Computed values

- CuMn$_2$Fe$_3$P$_6$O$_{24}$ [P1, no. 1]: r2SCAN+U shifted to the HSE06 gap long-wavelength refractive index 2.05, electronic dielectric constant 4.21, refractive index at a wavelength of 589 nm 2.47, long-wavelength Δn 0.147, birefringence at 589 nm 0.419, threshold energy for direct absorption of 1 per micrometer 1.62 eV
- Co$_2$NbSc [P4/mmm, no. 123]: DFT (r2SCAN) elastic stiffness C11 228 GPa, elastic stiffness C12 104 GPa, elastic stiffness C13 86.5 GPa, elastic stiffness C33 241 GPa, elastic stiffness C44 75.5 GPa, elastic stiffness C66 74.8 GPa
- Rh$_4$MnSr$_2$Ge$_3$ [P$\bar{4}$m2, no. 115]: DFT (r2SCAN) electronic density of states at the Fermi level N(E$_F$) 0.38 per eV per atom
- SnSc$_2$K$_2$S$_6$ [C2/m, no. 12]: r2SCAN+rVV10 average electron effective mass 0.72 m0
- Al$_2$Ag$_3$Sr [Cmcm, no. 63]: DFT (r2SCAN) shear modulus of elasticity 28.5 GPa, elastic modulus (E) 74.5 GPa, Poisson coefficient 0.30, volumetric mass density 6.01 g/cm³, bulk modulus −V(∂P/∂V) 62.4 GPa, elastic anisotropy index Aᵁ 0.60
- AuAgCu [P2$_1$/m, no. 11]: DFT (r2SCAN) σ$_{abs}$/V for a small spherical nanoparticle in water at λ = 400–700 nm 29 μm²/μm³, σ$_{abs}$/V for a small spherical nanoparticle in water at λ = 700–1350 nm 2.0 μm²/μm³
- FeRhIr2 [Pmm2]: DFT (r2SCAN) Fe-3d N(E$_F$) per eV per Fe atom 0.80, Rh-4d N(E$_F$) per eV per Rh atom 0.79, Ir-5d N(E$_F$) per eV per Ir atom 0.90
- SrGa2B2O7 [Cmcm]: r2SCAN shifted to the HSE06 gap threshold energy for direct absorption of 1 per micrometer 6.16 eV, calculated absorption threshold measured from the band-gap energy 0.14 eV, threshold energy for direct absorption of 10 per micrometer 6.95 eV, α$_{dir}$(589 nm) 0.00 per μm, ideal solar conversion efficiency of a 0.5 micron thick PV cell without phonon-assisted absorption 0.0 %